{"formula": "Cr3Ni3Pd", "sg": "Amm2", "xc": "r2SCAN", "formation energy per atom [eV atom⁻¹]": 0.0}
{"formula": "La5RuPb3", "sg": "P6_3/mcm", "xc": "r2SCAN", "formation energy per atom [eV atom⁻¹]": -0.7}